Computed values

According to GFN1-xTB (tight binding), N_C in Ge2Si5C [Amm2] (site fraction 1/4) has a density of states within about 0.4 eV of the Fermi level of 0.272 states/eV per atom.

According to AM05, V_Rh⁰ (8-fold site) in NiRh3Mg4 [R-3m] (simulation box of 32 atoms) has a density of states within about 0.4 eV of the Fermi level of 0.680 states/eV per atom.

At the DFT-r2SCAN level, V_Ti⁰ in Pd6MoTi [Pmm2] (simulation box of 32 atoms) shows a density of states within about 0.4 eV of the Fermi level of 0.678 states/eV per atom.

At the DFT-HSE06 level, Cu_Al⁰ (next to 11 Al, 2 Cu and 2 Pt) in Al8CuPt2Ir [C222] (simulation box of 36 atoms) shows a density of states within about 0.4 eV of the Fermi level of 0.313 states/eV per atom.

At the MVS level, Rh4TiMg3 [P4/mmm] shows a density of states within about 0.4 eV of the Fermi level of 0.380 states/eV per atom.

According to BEEF-vdW, ordered Ta0.5Nb0.5Cr2 [I-4m2] has a density of states within about 0.4 eV of the Fermi level of 1.111 states/eV per atom.

At the WC level, Pd_Pt⁰ in PdPtMg2 [Cmmm] (simulation box of 32 atoms) shows a density of states within about 0.4 eV of the Fermi level of 0.254 states/eV per atom.

According to DFT-r2SCAN, a neutral H interstitial in Ir2Ga [P2/m] (24-atom cell) has a density of states within about 0.4 eV of the Fermi level of 0.470 states/eV per atom.

According to DFT-r2SCAN, Al5RhZr [P4/mmm] has a density of states within about 0.4 eV of the Fermi level of 0.295 states/eV per atom.

According to DFT-r2SCAN, As_Si (next to 2 Ir, 2 Ni, 2 Pt and 2 Si) in Ni2PtIrSi4 [Pm] (12.5% As substitution) has a density of states within about 0.4 eV of the Fermi level of 0.283 states/eV per atom.

At the DFT-r2SCAN level, WYC2 [Pnma] shows a density of states within about 0.4 eV of the Fermi level of 0.308 states/eV per atom.

According to DFT-r2SCAN, Pd6MnTi [P4/mmm] has a density of states within about 0.4 eV of the Fermi level of 0.697 states/eV per atom, a spin polarisation near the Fermi level of 0.11 % and a largest spin moment on one atom of 4.191 μB.